Within r2SCAN, a Ga atom (bonded to 5 O; to 4 O without the defect; 3.35 Å from the defect) at interstitial H (charge -1; as H on metal; nearest metals Ga at 1.6 Å, Zn at 1.8 Å, Zn at 3.0 Å, Ga at 3.4 Å and Ga at 3.4 Å) in amorphous Ga-Zn-O with Ga:Zn = 2:1 (remark: not checked against measurements; a learned potential made the glass; usually not the lowest form at this charge; without the cell's charged background, about 0.2 eV higher per unit of positive charge; with the core hole its sign may differ) is found to have an initial-state Ga 1s core-level binding energy shift relative to the Ga average in the defect-free film of -0.37 eV and an initial-state Ga 1s core-level shift (CLS) from the same atom's binding energy in the pristine structure of -0.28 eV.
Within r2SCAN, a Ga atom (with a share of the trapped electrons; neighbours O at 1.85, 1.86 and 1.90 Å; nearest metal In at 2.60 Å; 3.16 Å from the defect) at interstitial H (charge -1; as a hydroxyl; nearest metals Ga at 2.6 Å, In at 2.7 Å, Ga at 2.8 Å, Ga at 2.9 Å and Ga at 3.2 Å) in amorphous In-Ga-O with In:Ga = 1:5 (remark: not checked against measurements; a learned potential made the glass; metals trap two of the electrons, and in HSE06 such forms are almost never as stable as charge +1; includes a lasting rearrangement of the glass; without the cell's charged background, about 0.2 eV higher per unit of positive charge; with the core hole its sign may differ) is found to have an initial-state Ga 1s core-level binding energy shift relative to the Ga average in the defect-free film of -0.40 eV and an initial-state Ga 1s core-level shift (CLS) from the same atom's binding energy in the pristine structure of -0.17 eV.
Within r2SCAN, a Ga atom (neighbours O at 1.83, 1.87, 1.89 and 2.24 Å; H at 1.72 Å; nearest metal Ga at 2.85 Å; 1.72 Å from the defect) at an O vacancy holding one H (charge -1; as H on metal; the missing O was bonded to 1 In and 3 Ga; nearest metals Ga at 1.7 Å, Ga at 1.9 Å, Ga at 2.2 Å, In at 2.5 Å and Ga at 3.4 Å) in amorphous In-Ga-O with In:Ga = 1:2 (remark: not checked against measurements; a learned potential made the glass; it may ionize in a larger cell; metals trap two of the electrons, and in HSE06 such forms are almost never as stable as charge +1; without the cell's charged background, about 0.2 eV higher per unit of positive charge; with the core hole its sign may differ) is found to have an initial-state Ga 1s core-level binding energy shift relative to the Ga average in the defect-free film of 0.24 eV and an initial-state Ga 1s core-level shift (CLS) from the same atom's binding energy in the pristine structure of 0.47 eV.
Within r2SCAN, a Ga atom (bonded to 5 O; 3.70 Å from the defect) at an O vacancy with one H 3.9 Å away (charge +1; as H on metal; the missing O was bonded to 1 In and 3 Zn; the metals nearest to the vacant site are Zn at 2.0 Å, Zn at 2.1 Å, Zn at 2.4 Å, In at 2.5 Å and In at 3.0 Å) in amorphous indium gallium zinc oxide with an atomic ratio of In:Ga:Zn = 3:1:1 (remark: not checked against measurements; a learned potential made the glass; without the cell's charged background, about 0.2 eV higher per unit of positive charge; with the core hole its sign may differ) is found to have an initial-state Ga 1s core-level binding energy shift relative to the Ga average in the defect-free film of -0.18 eV and an initial-state Ga 1s core-level shift (CLS) from the same atom's binding energy in the pristine structure of 0.06 eV.
A Ga atom (bonded to 4 O; 2.70 Å from the defect) at interstitial H (charge -1; as a hydroxyl; nearest metals Zn at 2.2 Å, Zn at 2.5 Å, Ga at 2.7 Å, Ga at 2.8 Å and Ga at 3.0 Å) in amorphous Ga-Zn-O with Ga:Zn = 1:1 was studied in r2SCAN (remark: not checked against measurements; a learned potential made the glass; metals trap two of the electrons; without the cell's charged background, about 0.2 eV higher per unit of positive charge; with the core hole its sign may differ), where its initial-state Ga 1s core-level binding energy shift relative to the Ga average in the defect-free film equals 0.04 eV and its initial-state Ga 1s core-level shift (CLS) from the same atom's binding energy in the pristine structure equals 0.01 eV.
Within r2SCAN, a Ga atom (bonded to 4 O; 3.61 Å from the defect) at an O vacancy (charge 0; the missing O was bonded to 1 In and 2 Zn; nearest metals Zn at 1.9 Å, Zn at 2.0 Å, Ga at 2.7 Å, In at 2.7 Å and Zn at 3.5 Å) in amorphous indium gallium zinc oxide with an atomic ratio of In:Ga:Zn = 1:1:2 (remark: not checked against measurements; a learned potential made the glass; with the core hole its sign may differ) is found to have an initial-state Ga 1s core-level binding energy shift relative to the Ga average in the defect-free film of -0.20 eV and an initial-state Ga 1s core-level shift (CLS) from the same atom's binding energy in the pristine structure of -0.19 eV.
A Ga atom (bonded to 5 O; 3.14 Å from the defect) at interstitial H (charge -1; as H on metal; nearest metals Ga at 1.5 Å, Zn at 2.3 Å, Ga at 3.1 Å, Ga at 3.2 Å and Ga at 3.2 Å) in amorphous indium gallium zinc oxide with an atomic ratio of In:Ga:Zn = 1:2:1 was studied in r2SCAN (remark: not checked against measurements; a learned potential made the glass; usually not the lowest form at this charge; without the cell's charged background, about 0.2 eV higher per unit of positive charge; with the core hole its sign may differ), where its initial-state Ga 1s core-level binding energy shift relative to the Ga average in the defect-free film equals -0.38 eV and its initial-state Ga 1s core-level shift (CLS) from the same atom's binding energy in the pristine structure equals 0.07 eV.
A Ga atom (bonded to 4 O; 3.21 Å from the defect) at an O vacancy holding one H (charge +1; as H on metal; the missing O was bonded to 1 In, 1 Ga and 1 Zn; nearest metals Ga at 1.8 Å, Zn at 1.9 Å, In at 2.3 Å, Ga at 3.2 Å and Ga at 3.5 Å) in amorphous indium gallium zinc oxide with an atomic ratio of In:Ga:Zn = 3:2:1 was studied in r2SCAN (remark: not checked against measurements; a learned potential made the glass; without the cell's charged background, about 0.2 eV higher per unit of positive charge; with the core hole its sign may differ), where its initial-state Ga 1s core-level binding energy shift relative to the Ga average in the defect-free film equals 0.29 eV and its initial-state Ga 1s core-level shift (CLS) from the same atom's binding energy in the pristine structure equals 0.01 eV.
Within r2SCAN, a Ga atom (neighbours O at 1.87, 1.87, 1.97 and 2.01 Å; H at 1.69 Å; nearest metal Ga at 3.19 Å; 1.69 Å from the defect) at an O vacancy with one H 4.2 Å away (charge -1; as H on metal; the missing O was bonded to 2 In and 2 Ga; the metals nearest to the vacant site are In at 1.6 Å, Zn at 1.8 Å, Ga at 1.9 Å, Ga at 3.1 Å and Ga at 3.6 Å) in amorphous indium gallium zinc oxide with an atomic ratio of In:Ga:Zn = 2:3:1 (remark: not checked against measurements; a learned potential made the glass; it may ionize in a larger cell; metals trap two of the electrons, and in HSE06 such forms are almost never as stable as charge +1; without the cell's charged background, about 0.2 eV higher per unit of positive charge; with the core hole its sign may differ) is found to have an initial-state Ga 1s core-level binding energy shift relative to the Ga average in the defect-free film of -0.48 eV and an initial-state Ga 1s core-level shift (CLS) from the same atom's binding energy in the pristine structure of -0.29 eV.
Within r2SCAN, a Ga atom (bonded to 4 O; to 5 O without the defect; 3.02 Å from the defect) at interstitial H (charge -1; as H on metal; nearest metals Ga at 1.6 Å, Ga at 1.6 Å, Ga at 2.9 Å, Ga at 3.0 Å and Ga at 3.3 Å) in amorphous Ga-Zn-O with Ga:Zn = 5:1 (remark: not checked against measurements; a learned potential made the glass; usually not the lowest form at this charge; without the cell's charged background, about 0.2 eV higher per unit of positive charge; with the core hole its sign may differ) is found to have an initial-state Ga 1s core-level binding energy shift relative to the Ga average in the defect-free film of -0.46 eV and an initial-state Ga 1s core-level shift (CLS) from the same atom's binding energy in the pristine structure of -0.40 eV.
A Ga atom (bonded to 4 O; 2.39 Å from the defect) at interstitial H (charge +1; as a hydroxyl; nearest metals Ga at 2.4 Å, In at 2.5 Å, In at 2.5 Å, Zn at 2.7 Å and Ga at 2.9 Å) in amorphous indium gallium zinc oxide with an atomic ratio of In:Ga:Zn = 1:3:2 was studied in r2SCAN (remark: not checked against measurements; a learned potential made the glass; without the cell's charged background, about 0.2 eV higher per unit of positive charge; with the core hole its sign may differ), where its initial-state Ga 1s core-level binding energy shift relative to the Ga average in the defect-free film equals 0.22 eV and its initial-state Ga 1s core-level shift (CLS) from the same atom's binding energy in the pristine structure equals 0.21 eV.
A Ga atom (bonded to 4 O; 3.76 Å from the defect) at an O vacancy with one H 2.6 Å away (charge -1; as H on metal; the missing O was bonded to 4 Zn; the metals nearest to the vacant site are Zn at 1.5 Å, Zn at 1.6 Å, Zn at 1.8 Å, Zn at 2.1 Å and Zn at 3.5 Å) in amorphous Ga-Zn-O with Ga:Zn = 1:2 was studied in r2SCAN (remark: not checked against measurements; a learned potential made the glass; metals trap two of the electrons, and in HSE06 such forms are almost never as stable as charge +1; without the cell's charged background, about 0.2 eV higher per unit of positive charge; with the core hole its sign may differ), where its initial-state Ga 1s core-level binding energy shift relative to the Ga average in the defect-free film equals -0.18 eV and its initial-state Ga 1s core-level shift (CLS) from the same atom's binding energy in the pristine structure equals -0.14 eV.
Within r2SCAN, a Ga atom (with a share of the trapped electrons; neighbours O at 1.87, 1.93 and 2.01 Å; nearest metal In at 2.56 Å; 3.28 Å from the defect) at interstitial H (charge -1; as a hydroxyl; nearest metals In at 2.4 Å, Ga at 2.5 Å, Ga at 2.7 Å, In at 2.8 Å and In at 2.8 Å) in amorphous indium gallium zinc oxide with an atomic ratio of In:Ga:Zn = 1:4:1 (remark: not checked against measurements; a learned potential made the glass; metals trap two of the electrons, and in HSE06 such forms are almost never as stable as charge +1; includes a lasting rearrangement of the glass; without the cell's charged background, about 0.2 eV higher per unit of positive charge; with the core hole its sign may differ) is found to have an initial-state Ga 1s core-level binding energy shift relative to the Ga average in the defect-free film of 0.04 eV and an initial-state Ga 1s core-level shift (CLS) from the same atom's binding energy in the pristine structure of 0.15 eV.
A Ga atom (with a share of the trapped electrons; neighbours O at 1.89, 1.91 and 1.93 Å; nearest metal Ga at 2.58 Å; 1.56 Å from the defect) at an O vacancy holding one H (charge -1; as H on metal; the missing O was bonded to 1 In and 2 Ga; nearest metals Ga at 1.6 Å, Ga at 1.6 Å, In at 2.3 Å, In at 3.4 Å and Ga at 3.6 Å) in amorphous In-Ga-O with In:Ga = 1:1 was studied in r2SCAN (remark: not checked against measurements; a learned potential made the glass; metals trap two of the electrons, and in HSE06 such forms are almost never as stable as charge +1; without the cell's charged background, about 0.2 eV higher per unit of positive charge; with the core hole its sign may differ), where its initial-state Ga 1s core-level binding energy shift relative to the Ga average in the defect-free film equals 0.19 eV and its initial-state Ga 1s core-level shift (CLS) from the same atom's binding energy in the pristine structure equals 0.17 eV.
A Ga atom (bonded to 4 O; 3.39 Å from the defect) at interstitial H (charge -1; as H on metal; nearest metals Zn at 1.9 Å, Ga at 2.0 Å, In at 2.1 Å, In at 3.1 Å and In at 3.1 Å) in amorphous In-Ga-Zn oxide (In:Ga:Zn = 10:1:1) was studied in r2SCAN (remark: not checked against measurements; a learned potential made the glass; usually not the lowest form at this charge; without the cell's charged background, about 0.2 eV higher per unit of positive charge; with the core hole its sign may differ), where its initial-state Ga 1s core-level binding energy shift relative to the Ga average in the defect-free film equals 0.29 eV and its initial-state Ga 1s core-level shift (CLS) from the same atom's binding energy in the pristine structure equals -0.03 eV.
A Ga atom (bonded to 4 O; 3.16 Å from the defect) at interstitial H (charge -1; as H on metal; nearest metals Zn at 1.7 Å, Zn at 1.8 Å, Zn at 1.9 Å, Zn at 2.4 Å and Ga at 3.1 Å) in amorphous indium gallium zinc oxide with an atomic ratio of In:Ga:Zn = 1:3:6 was studied in r2SCAN (remark: not checked against measurements; a learned potential made the glass; usually not the lowest form at this charge; includes a lasting rearrangement of the glass; without the cell's charged background, about 0.2 eV higher per unit of positive charge; with the core hole its sign may differ), where its initial-state Ga 1s core-level binding energy shift relative to the Ga average in the defect-free film equals -0.19 eV and its initial-state Ga 1s core-level shift (CLS) from the same atom's binding energy in the pristine structure equals -0.07 eV.
Within r2SCAN, a Ga atom (bonded to 4 O; to 5 O without the defect; 2.74 Å from the defect) at interstitial H (charge -1; as H on metal; nearest metals Ga at 1.5 Å, Ga at 2.2 Å, Ga at 2.7 Å, Ga at 2.8 Å and Ga at 2.9 Å) in Ga2O3 in the amorphous phase (remark: not checked against measurements; a learned potential made the glass; usually not the lowest form at this charge; without the cell's charged background, about 0.2 eV higher per unit of positive charge; with the core hole its sign may differ) is found to have an initial-state Ga 1s core-level binding energy shift relative to the Ga average in the defect-free film of 0.43 eV and an initial-state Ga 1s core-level shift (CLS) from the same atom's binding energy in the pristine structure of 0.00 eV.
Within r2SCAN, a Ga atom (bonded to 4 O; 2.77 Å from the defect) at interstitial H (charge -1; as a hydroxyl; nearest metals In at 2.6 Å, Ga at 2.7 Å, In at 2.8 Å, Ga at 2.8 Å and In at 2.8 Å) in amorphous In-Ga-Zn oxide (In:Ga:Zn = 2:2:1) (remark: not checked against measurements; a learned potential made the glass; metals trap two of the electrons, and in HSE06 such forms are almost never as stable as charge +1; includes a lasting rearrangement of the glass; without the cell's charged background, about 0.2 eV higher per unit of positive charge; with the core hole its sign may differ) is found to have an initial-state Ga 1s core-level binding energy shift relative to the Ga average in the defect-free film of 0.10 eV and an initial-state Ga 1s core-level shift (CLS) from the same atom's binding energy in the pristine structure of 0.02 eV.
A Ga atom (bonded to 5 O; to 6 O without the defect; 3.87 Å from the defect) at an O vacancy with one H 2.7 Å away (charge -1; as H on metal; the missing O was bonded to 1 Ga and 2 Zn; the metals nearest to the vacant site are Ga at 1.4 Å, Zn at 1.8 Å, Ga at 2.9 Å, Zn at 3.4 Å and Ga at 3.7 Å) in amorphous InGaZnO4 of low density (5.53 g/cm³) was studied in r2SCAN (remark: not checked against measurements; a learned potential made the glass; metals trap two of the electrons, and in HSE06 such forms are almost never as stable as charge +1; without the cell's charged background, about 0.2 eV higher per unit of positive charge; with the core hole its sign may differ), where its initial-state Ga 1s core-level binding energy shift relative to the Ga average in the defect-free film equals -0.09 eV and its initial-state Ga 1s core-level shift (CLS) from the same atom's binding energy in the pristine structure equals -0.13 eV.